Computed values

gas-phase formation of PtH$_{2}$(CO)$_{2}$ and HCl from PtHCl(CO)$_{2}$ and H$_{2}$ by protonolysis by PW6B95-D3(BJ)//ωB97X-D3(BJ) (remark: the same calculation in ωB97M-V missed its lab check on activation energies) -> activation enthalpy at 298 K relative to the separated reactants on the singlet surface 127.3 kJ mol⁻¹
a single Cu adatom on Zn(0001) by DFT-PBEsol (remark: the same calculation in r2SCAN+rVV10 missed its lab check on barriers) -> lowest hopping diffusion barrier 0.032 eV, activation barrier for atomic exchange between the adatom and the surface layer 0.429 eV
monoclinic ZrO$_{2}$, Si-for-Zr substitution paired with the O self-interstitial, charge -1, spin 1/2, about C1 symmetry, nucleus: Zr with 7 O at 2.08 to 2.21 Å, 3.28 Å from the atom with the most spin by PBEsol on HSE06 geometries (remark: this charge is never the stable one; the isotropic part lacks core polarization) -> axial hyperfine parameter b of ⁹¹Zr (defined by A∥ = a + 2b) -0.92 MHz
intermediate complex in the gas-phase protolytic reaction between IrF$_{6}$ and PH$_{3}$ forming Ir(PH$_{2}$)F$_{5}$ and HF, multiplicity 4, sole reacting bonds old Ir-F and new H-F by ωB97X-D3(BJ) -> S − S(separated reactants) at 298 K and 1 bar -81.4 J/(mol K), net Hirshfeld charge on the first reactant moiety -0.36 e, total spin population on the atoms of the first reactant 2.00
bare (0001)-oriented titanium surface, O atom (in CO; bonded to C, and to 3 Ti of the surface) of the adsorbed product of the step CoCp(CO)2 → Co(C5H5)(CO)* + CO*, 0.84 nm⁻² coverage by r2SCAN on r2SCAN+rVV10 geometries (remark: the product may have lower forms) -> O Bader charge (ground state) -1.27 e, Bader charge on O in the core-hole state, including the charge of the hole -0.80 e, extra electrons in the adsorbate's Bader volumes with the core hole relative to the ground state (overestimate of charge transfer) 0.68
amorphous InGaZnO_x (In/Ga/Zn molar ratio 10/1/1), In atom (bonded to 5 O; 3.15 Å from the defect) at interstitial H (charge +1; as a hydroxyl; nearest metals In at 2.4 Å, In at 2.6 Å, In at 2.7 Å, In at 2.8 Å and In at 3.1 Å) by DFT-r2SCAN (remark: such values missed their lab check, which had only other elements; a learned potential made the glass) -> C_Q(¹¹⁵In) -159 MHz, quadrupolar asymmetry parameter η$_{Q}$ 0.77
diamond (C), substitutional O atom paired with a substitutional Sn atom, charge +1, spin 1/2, about Cs symmetry, nucleus: C with 3 C at 1.49 to 1.51 Å, with the most spin by PBEsol on HSE06 geometries -> isotropic HFCC for ¹³C 82.6 MHz, dipolar part of the ¹³C hyperfine interaction, (A∥ − A$_{iso}$)/2 63.3 MHz, Voronoi spin population of the atom 0.541 electrons
amorphous SiO$_{2}$ with a free OH density of 1.4 nm⁻², etch step (*O)2SiF2 + HF(g) → (*O)SiF3 + *OH (HF breaking the Si-O back bond; once the site has reacted with 1 HF), Si site with initial bond lengths Si-F 1.58, 1.58 Å and Si-O 1.59, 1.61 Å, breaking the 1.59 Å bond, 1.45 nm² cell by r2SCAN+rVV10 (remark: one patch of a glass that a learned potential made; one site of one small amorphous model; other bonds change too; the product has a lower form; the surface is metastable, as it has a lower form) -> calculated E$_{g}$ of the thin slab with adsorbed products, surface states included 5.64 eV